DFT results

compound & method & V/N [Å³ per atom] \\
\hline
C15 LuAl$_2$ & GGA-PBEsol & 18.9 \\